With PBEsol (partly with r²SCAN force constants) + T-matrix and Boltzmann transport, we obtain for a Fe interstitial defect in wurtzite zinc monoxide (defect conc. 1E20/cm3, q = +2, 4 unpaired e⁻, excl. free-carrier scattering) (remark: the same calculation in r2SCAN missed its lab check on dopants that give free carriers; the defect's scattering is probably a little low; leaves out scattering by the defect's spin or reorientation; the longest shear waves are probably too slow; sensitive to a small gap between the defect's levels) a mean phonon-defect scattering rate (0.5 THz) of 0.046 ns⁻¹ and a mean phonon-defect scattering rate (1 THz) of 1.3 ns⁻¹. With HSE06 (partly with r²SCAN force constants) + T-matrix and Boltzmann transport, we obtain for Ni on Si's site in 4H-SiC (P63mc) (4H polytype, hexagonal (h) Si site, charge -2, 2 unpaired electrons, no free-carrier scattering, 1e20 defects/cm³) (remark: the same calculation in r2SCAN missed its lab check on dopants that give free carriers; the defect's scattering is probably a little low; leaves out scattering by the defect's spin or reorientation; from a small supercell, whose images affect the defect strongly) a mean phonon-defect scattering rate (2 THz) of 0.79 ns⁻¹, a mean phonon-defect scattering rate (3 THz) of 6.1 ns⁻¹, a mean phonon-defect scattering rate (4 THz) of 56 ns⁻¹, a mean phonon-defect scattering rate (6 THz) of 230 ns⁻¹, a mean phonon-defect scattering rate (8 THz) of 110 ns⁻¹ and a mean phonon-defect scattering rate (12 THz) of 97 ns⁻¹.